DFT results

- Sn2SiS4 (P21/m): HSE06 calculated band gap 1.97 eV [measured: Sn2SiS4 (monoclinic, P21/c): band gap 2.0 eV]
- diamond cubic silicon: HSE06 calculated band gap 1.14 eV [measured: band gap 1.12 eV (cubic, 298 K)]